Computed values

Q: What does PBE give for GeSiO4 in P63?
A: The electron effective mass m* is 0.54 mₑ.

Q: What does optB88-vdW give for WMo3S8 in #187?
A: The electron effective mass m* is 0.61 mₑ.

Q: What does PBE give for rhombohedral BiFeO3 in R3c (+1% biaxial strain in the (0001) plane) (remark: doubtful)?
A: The electron effective mass m* is 8.87 mₑ.

Task: estimate the PBE result for CuH2AsO4 in #33 (uniaxial strain ε = -0.5% along [010]) (remark: doubtful: the gap is so narrow that the bands may be inverted).
Answer: electron effective mass m* 0.53 mₑ

Task: estimate the r2SCAN+D4 result for BaBiO2Cl in #63.
Answer: electron effective mass m* 0.84 mₑ

Task: estimate the PBEsol+D3 result for InGa2Al3P6 in #8 (remark: doubtful).
Answer: electron effective mass m* 0.32 mₑ

Q: What does r2SCAN+rVV10 give for Si3GeO8 in #47?
A: The electron effective mass m* is 0.45 mₑ.

Q: What does PBE give for Ba2InNbO6 (barium indium niobate) in #123 (remark: doubtful: the gap is so narrow that the bands may be inverted)?
A: The electron effective mass m* is 0.47 mₑ.

Q: What does PBE give for AlInN2 in R-3m?
A: The electron effective mass m* is 0.16 mₑ.

Task: estimate the GLLB-SC result for Be2YN2Cl in #187 ((0001) biaxial strain, ε = -0.8%).
Answer: electron effective mass m* 1.14 mₑ

Q: What does PBE+U give for TaVO5 in #6 (remark: doubtful)?
A: The electron effective mass m* is 1.25 mₑ.

Q: What does PBEsol+D3(BJ) give for ZnSiN2 (zinc silicon nitride) in #160?
A: The electron effective mass m* is 0.24 mₑ.

Task: estimate the SCAN result for YNbO4 in P-4m2 (remark: doubtful).
Answer: electron effective mass m* 0.69 mₑ

Q: What does PBE+D3(BJ) give for S in P3121?
A: The electron effective mass m* is 1.29 mₑ.

Task: estimate the PBE result for MoWO6 in #38 ((001) biaxial strain, ε = +0.8%).
Answer: electron effective mass m* 0.45 mₑ

Q: What does PBE+D3(BJ) give for Ga2AlAs3 in #21?
A: The electron effective mass m* is 0.05 mₑ.